rhombohedral GeSc<sub>2</sub>TiO<sub>6</sub> (R3, No. 146) (+2% (0001) biaxial strain, out-of-plane dimension fixed) was studied in DFT-PBEsol, where its mean electron effective mass equals 2.51 electron masses.